## CdZnS2 (P63mc), -2% biaxial strain in the (10-10) plane
PBEsol results
calculated smallest direct gap: 1.292 eV

## Sc4GaN5 (C2/m)
PBE results
calculated smallest direct gap: 1.302 eV